Q: What does PBEsol give for Pb₄SnSTe₄ (R-3m)?
A: The volume is 31.3 Å³ per atom.

Q: What does r2SCAN give for ZrIn₂Ga (I4/mmm) (at 0.5 GPa)?
A: The volume is 20.5 Å³ per atom.

Q: What does r2SCAN give for BaPtCu₄ (P-6m2)?
A: The volume is 17.2 Å³ per atom.

Q: What does PET-MAD-S 1.6+D3(BJ) (machine-learned potential) give for Mg5SSeTe3 (R3m) (+1.6% uniaxial strain along [0001])?
A: The volume is 29.4 Å³ per atom.